Simulation summary

compound & case & theory & remark & result \\
\hline
amorphous Al$_2$O$_3$ with 7.2 OH/nm² & reaction WCl5 → WCl4* + Cl*, 1.11 nm² cell & rev-vdW-DF2//r2SCAN+rVV10 & not checked against measurements; one patch of a glass that a learned potential made; other bonds change too; the product is barely a minimum; the slab has a lower form & energy of the adsorbed products relative to the separated reactants -1.46 eV \\
SiN adsorbed on Ir(111) & - & rev-vdW-DF2 & this method missed its lab check & E$_f$ [NH$_3$(g)/SiH$_4$(g)/H$_2$(g) reference] -0.46 eV \\
pristine ruthenium (0001) substrate & surface Ru atom (bonded to 9 Ru, and to O of the adsorbate; 0.1 Å above the adsorbate-free surface's top heavy atom) beside intact adsorbed SiMe3(OMe), coverage 0.99 per nm² & RPBE ΔSCF on r2SCAN+rVV10 geometries & its lab check passed, but had no case like this & E$_B$(Ru 3d5/2) (E$_F$ = 0, calibrated to one experimental line) 279.76 eV; Ru 3d5/2 chemical shift referenced to the substrate's own Ru 3d5/2 line -0.24 eV \\
gas-phase DEA reaction CF$_3$COOH + e⁻ → CF$_2$C(O)OH + F⁻ & parent molecule: trifluoroacetic acid & B2GP-PLYP-D3(BJ)//ωB97X-D3(BJ) & not checked against measurements & thermodynamic energy threshold E$_{thr}$ at 0 K 1.60 eV \\